When a Zn atom (neighbours O at 1.92, 1.98 and 2.14 Å; H at 1.64 Å; nearest metal Zn at 2.72 Å; 1.64 Å from the defect) at an O vacancy holding one H (charge -1; as H on metal; the missing O was bonded to 2 In, 1 Ga and 1 Zn; nearest metals In at 1.6 Å, In at 2.0 Å, Zn at 2.2 Å, Ga at 3.3 Å and Ga at 3.4 Å) in a-InGaZnO4 is calculated with r2SCAN meta-GGA (remark: not checked against measurements; a learned potential made the glass; metals trap two of the electrons, and in HSE06 such forms are almost never as stable as charge +1; without the cell's charged background, about 0.2 eV higher per unit of positive charge; with the core hole its sign may differ), the Zn 1s binding energy shift without final-state effects, relative to the Zn average in the defect-free film is 0.42 eV and the initial-state Zn 1s core-level binding energy shift relative to the same atom in the defect-free structure is 0.62 eV.